Simulation summary

4H-SiC (11-20), clean, O atom (bonded to H and C, and to Si of the surface) of intact adsorbed EtOH, adsorbate coverage of 0.93 per nm² by HSE06 ΔSCF on r2SCAN+rVV10 geometries (remark: at best metastable, as a reacted form is lower) → O 1s BE (vs. E_vac of the adsorbate-free surface, one-point calibration to experiment) 539.13 eV
pristine In0.5Ga0.5As (110) facet, O atom (bonded to As and Ga of the surface) of adsorbed atomic O, adsorbate coverage of 0.69 per nm² by r2SCAN ΔSCF on r2SCAN+rVV10 geometries (remark: its lab check passed, but had no case like this; the alloy is an ordered stand-in; a bond of the surface opens) → O 1s BE (vs. E_vac of the adsorbate-free surface, one-point calibration to experiment) 534.75 eV
amorphous Al2O3 with 7.2 F atoms/nm², O atom (bonded to C, and to Al of the surface) of intact adsorbed W(CO)6, adsorbate coverage of 0.90 per nm² by r2SCAN ΔSCF on r2SCAN+rVV10 geometries (remark: its lab check passed, but had no case like this; one small patch, and a learned potential made the glass; the surface is metastable, as it has a lower form) → O 1s BE (vs. E_vac of the adsorbate-free surface, one-point calibration to experiment) 540.36 eV, oxygen 1s core-electron binding energy shift (ΔCEBE) from the same level in the substrate 2.64 eV, initial-state contribution to the O 1s core-level shift relative to the substrate peak 3.01 eV, final-state (screening) contribution to the O 1s binding energy shift from the substrate line -0.37 eV
0.5 ML O(3-fold hollow)/W(110)-(2×1), O atom (bonded to 3 W of the surface; one of 2 alike) of reacted RuO4 (split into O2Ru (on W) and 2 × O (on W)), adsorbate coverage of 0.88 per nm² by RPBE ΔSCF on r2SCAN+rVV10 geometries (remark: its lab check passed, but had no case like this; other products may be lower) → O 1s binding energy (referenced to the Fermi level, calibrated to one measured line) 530.28 eV
hydroxyl-terminated monoclinic HfO2 (-111) (terminal OH: 2.3 nm⁻², bridging OH: 2.3 nm⁻², H2O: 2.3 nm⁻²), surface O atom (bonded to H and Hf, and to Hf of the adsorbate; accepting an H bond from O; 0.3 Å below the adsorbate-free surface's top heavy atom) beside intact adsorbed Hf(NMe2)4, adsorbate coverage of 0.76 per nm² by HSE06 ΔSCF on r2SCAN+rVV10 geometries (remark: its lab check passed, but had no case like this; at best metastable, as a reacted form is lower; a bond of the surface opens) → O 1s BE (vs. E_vac of the adsorbate-free surface, one-point calibration to experiment) 536.06 eV, oxygen 1s core-electron binding energy shift (ΔCEBE) from the same level in the substrate 1.34 eV
amorphous Ta2O5 with 4.7 OH per nm², surface O atom (bonded to Ta, and to Si of the adsorbate; accepting an H bond from O; 1.1 Å below the adsorbate-free surface's top heavy atom) beside reacted SiH2Cl2 (split into ClH2Si (on O) and Cl (on Ta)), coverage 0.79 per nm² by HSE06 ΔSCF on r2SCAN+rVV10 geometries (remark: its lab check passed, but had no case like this; one small patch, and a learned potential made the glass; the surface is metastable, as it has a lower form; other products may be lower) → O 1s BE (vs. E_vac of the adsorbate-free surface, one-point calibration to experiment) 535.75 eV, oxygen 1s core-electron binding energy shift (ΔCEBE) from the same level in the substrate 0.44 eV
orthorhombic Hf0.5Zr0.5O2 capacitor with TiN(111) electrodes and an excess of 5.6 oxygen atoms per nm², O atom (bonded to 3 Ti at 2.20 to 2.27 Å and 2 Zr at 2.30 to 2.37 Å; 3.0 Å from the defect's centre; 1.4 Å outside the electrode's outer plane that the polarization points away from) at N on O's site (1.3 Å outside the electrode's outer plane that the polarization points away from) in a stack by LAK ΔSCF on r2SCAN geometries (remark: atoms' shifts narrowly missed their lab check; one small model of the interface; the oxide has a head-to-head domain wall; the oxide's binding energies are probably too high) → O 1s BE (vs. EF, calibrated to one measured line) 531.39 eV
hydroxylated β-Ga2O3(010), with 5.8 terminal OH and 5.8 bridging OH per nm², surface O atom (bonded to 2 Ga, and to Ga of the adsorbate; 1.8 Å below the adsorbate-free surface's top heavy atom) beside the adsorbed product of the step O-GaEt2* + H2O → O-GaEt(OH)* + C2H6 (earlier: GaEt3 binds at O-H and loses Et as C2H6), coverage 0.73 per nm² by HSE06 ΔSCF on r2SCAN+rVV10 geometries (remark: its lab check passed, but had no case like this; the product may have lower forms) → O 1s BE (vs. E_vac of the adsorbate-free surface, one-point calibration to experiment) 536.06 eV, oxygen 1s core-electron binding energy shift (ΔCEBE) from the same level in the substrate 0.30 eV
amorphous InGaZnO4 with 6.9 OH per nm², surface O atom (bonded to H and In, and to Zn of the adsorbate; donating an H bond to O; 2.1 Å below the adsorbate-free surface's top heavy atom) beside the adsorbed product of the step O-H* + O-ZnEt* → (O)2Zn* + C2H6 (earlier: ZnEt2 binds at O-H and loses Et as C2H6), coverage 0.86 per nm² by PBEsol ΔSCF on r2SCAN+rVV10 geometries (remark: its lab check passed, but had no case like this; one small patch, and a learned potential made the glass; the surface is metastable, as it has a lower form; the product may have lower forms) → O 1s BE (vs. E_vac of the adsorbate-free surface, one-point calibration to experiment) 535.98 eV, oxygen 1s core-electron binding energy shift (ΔCEBE) from the same level in the substrate 1.34 eV
hydroxylated anatase TiO2(001), with 4.7 terminal OH per nm², surface O atom (bonded to 2 Ti, and to Si of the adsorbate; 0.9 Å below the adsorbate-free surface's top heavy atom) beside intact adsorbed SiH2Cl2, coverage 0.78 per nm² by PBEsol ΔSCF on r2SCAN+rVV10 geometries (remark: its lab check passed, but had no case like this; the real surface's full reconstruction is left out; partly dissociated, with a bond stretched by over 18%) → O 1s BE (vs. E_vac of the adsorbate-free surface, one-point calibration to experiment) 536.82 eV, oxygen 1s core-electron binding energy shift (ΔCEBE) from the same level in the substrate 1.13 eV
TiN(111) slab capped by a complete O plane in place of the next N plane, with one O–H bond per three capping O atoms, surface O atom (bonded to 3 Ti, and to Si of the adsorbate; 0.1 Å above the adsorbate-free surface's top heavy atom) beside the adsorbed product of the step O-H* + SiH3(NiPr2) → O-SiH3* + HNiPr2, adsorbate coverage of 1.08 per nm² by r2SCAN ΔSCF on r2SCAN+rVV10 geometries (remark: its lab check passed, but had no case like this; an idealized termination; the product may have lower forms) → O 1s binding energy (referenced to the Fermi level, calibrated to one measured line) 531.98 eV
(101) face of alpha-cristobalite SiO2 carrying 4.9 hydroxyls per square nanometre as single silanols, surface O atom (bonded to H and Si, and to Al of the adsorbate; donating an H bond to O; level with the adsorbate-free surface's top heavy atom) beside intact adsorbed Al(iPr)3, adsorbate coverage of 0.61 per nm² by r2SCAN ΔSCF on r2SCAN+rVV10 geometries (remark: its lab check passed, but had no case like this) → O 1s BE (vs. E_vac of the adsorbate-free surface, one-point calibration to experiment) 539.30 eV, oxygen 1s core-electron binding energy shift (ΔCEBE) from the same level in the substrate 1.32 eV, initial-state contribution to the O 1s core-level shift relative to the substrate peak 1.18 eV, final-state (screening) contribution to the O 1s binding energy shift from the substrate line 0.14 eV
bare hexagonal La2O3(0001), surface O atom (bonded to H and 3 La; donating an H bond to Br; 0.4 Å above the adsorbate-free surface's top heavy atom) beside reacted HBr (split into Br (on La) and H (on O)), coverage 0.83 per nm² by r2SCAN ΔSCF on r2SCAN+rVV10 geometries (remark: its lab check passed, but had no case like this; other products may be lower; a little less sure, as it converged slowly) → O 1s BE (vs. E_vac of the adsorbate-free surface, one-point calibration to experiment) 535.65 eV
hydroxylated wurtzite ZnO(0001), with 5.6 bridging OH per nm², surface O atom (bonded to 2 Zn, and to In of the adsorbate; 0.1 Å above the adsorbate-free surface's top heavy atom) beside the adsorbed product of the step O-InMe(dmp)* + H2O → O-In(OH)(dmp)* + CH4 (earlier: InMe2(dmp) binds at O-H and loses Me as CH4; dmp = 3-dimethylaminopropyl), coverage 0.92 per nm² by HSE06 ΔSCF on r2SCAN+rVV10 geometries (remark: its lab check passed, but had no case like this; the slab has an unscreened polarization field; the slab's own field lowers the top's lines by roughly 0.2 eV against the substrate's; the product may have lower forms) → O 1s BE (vs. E_vac of the adsorbate-free surface, one-point calibration to experiment) 532.27 eV, oxygen 1s core-electron binding energy shift (ΔCEBE) from the same level in the substrate -0.84 eV
dimerized (100) face of Si0.5Ge0.5, each dimer carrying OH on its silicon atom and H on its germanium atom, with the OH groups zigzagging from side to side along the row, surface O atom (bonded to H and Si, and to Al of the adsorbate; level with the adsorbate-free surface's top heavy atom) beside intact adsorbed AlCl3, adsorbate coverage of 0.82 per nm² by r2SCAN ΔSCF on r2SCAN+rVV10 geometries (remark: its lab check passed, but had no case like this; one random arrangement of the alloy) → O 1s BE (vs. E_vac of the adsorbate-free surface, one-point calibration to experiment) 538.29 eV
clean (-111)-oriented monoclinic ZrO2 surface, surface O atom (bonded to 3 Zr, and to Zn of the adsorbate; 0.6 Å below the adsorbate-free surface's top heavy atom) beside intact adsorbed ZnEt2, adsorbate coverage of 0.75 per nm² by PBEsol ΔSCF on r2SCAN+rVV10 geometries (remark: its lab check passed, but had no case like this) → O 1s BE (vs. E_vac of the adsorbate-free surface, one-point calibration to experiment) 535.05 eV, oxygen 1s core-electron binding energy shift (ΔCEBE) from the same level in the substrate -0.29 eV
β-Si3N4(0001) with 6.0 OH and 6.0 NH per nm², surface O atom (bonded to Si, and to Zr of the adsorbate; accepting an H bond from N; level with the adsorbate-free surface's top heavy atom) beside intact adsorbed ZrCl4, coverage 0.67 per nm² by PBEsol ΔSCF on r2SCAN+rVV10 geometries (remark: its lab check passed, but had no case like this; the surface is metastable, as it has a lower form; a bond of the surface opens) → O 1s BE (vs. E_vac of the adsorbate-free surface, one-point calibration to experiment) 536.97 eV
pristine MgO (100) facet, O atom (bonded to C; O-C 1.15 Å) of intact adsorbed Mo(CO)6, adsorbate coverage of 0.71 per nm² by r2SCAN ΔSCF on r2SCAN+rVV10 geometries (remark: its lab check passed, but had no case like this; a bond of the surface opens) → O 1s BE (vs. E_vac of the adsorbate-free surface, one-point calibration to experiment) 537.32 eV, oxygen 1s core-electron binding energy shift (ΔCEBE) from the same level in the substrate 3.45 eV, initial-state contribution to the O 1s core-level shift relative to the substrate peak 3.55 eV, final-state (screening) contribution to the O 1s binding energy shift from the substrate line -0.10 eV
O-covered Ir(111) (0.25 ML, fcc sites, 2×2), O atom (bonded to N) of intact adsorbed Co(CO)3(NO), adsorbate coverage of 0.98 per nm² by PBEsol ΔSCF on r2SCAN+rVV10 geometries (remark: its lab check passed, but had no case like this; partly dissociated, with a bond stretched by over 18%; at best metastable, as a reacted form is lower) → O 1s binding energy (referenced to the Fermi level, calibrated to one measured line) 531.23 eV
clean Ru(0001), O atom (bonded to C) of intact adsorbed COS, adsorbate coverage of 0.99 per nm² by r2SCAN ΔSCF on r2SCAN+rVV10 geometries (remark: its lab check passed, but had no case like this; at best metastable, as a reacted form is lower) → O 1s binding energy (referenced to the Fermi level, calibrated to one measured line) 532.82 eV
Si(100)-(2×1) with two H atoms per dimer, one at each end, O atom (bonded to 2 Si of the surface) of reacted MoOCl4 (split into Cl4Mo (on H) and O (on Si)), adsorbate coverage of 0.85 per nm² by r2SCAN ΔSCF on r2SCAN+rVV10 geometries (remark: its lab check passed, but had no case like this; other products may be lower) → O 1s BE (vs. E_vac of the adsorbate-free surface, one-point calibration to experiment) 536.06 eV
W(001)/orthorhombic Hf0.5Zr0.5O2/W(001) stack, O atom (bonded to 2 Hf at 2.12 to 2.26 Å and 2 Zr at 2.17 to 2.23 Å; 3.6 Å from the defect's centre; 4.1 Å into the orthorhombic Hf0.5Zr0.5O2 from the electrode's outer plane that the polarization points towards) at interstitial H (1.4 Å outside the electrode's outer plane that the polarization points towards) in a stack by r2SCAN ΔSCF (remark: atoms' shifts narrowly missed their lab check; one small model of the interface; the oxide's binding energies are probably too high) → O 1s BE (vs. EF, calibrated to one measured line) 531.32 eV
0.5 ML O(3-fold hollow)/Mo(110)-(2×1), surface O atom (bonded to H and 2 Mo; donating an H bond to O; 0.5 Å above the adsorbate-free surface's top heavy atom) beside reacted BuPO3H2 (split into C4H10O3P (on Mo) and H (on O)), adsorbate coverage of 0.55 per nm² by r2SCAN ΔSCF on r2SCAN+rVV10 geometries (remark: its lab check passed, but had no case like this; other products may be lower) → O 1s binding energy (referenced to the Fermi level, calibrated to one measured line) 531.02 eV
bare Cu(111), O atom (bonded to P, and to Cu of the surface) of intact adsorbed PO(OMe)3, coverage 1.14 per nm² by r2SCAN ΔSCF on r2SCAN+rVV10 geometries (remark: its lab check passed, but had no case like this) → O 1s binding energy (referenced to the Fermi level, calibrated to one measured line) 531.96 eV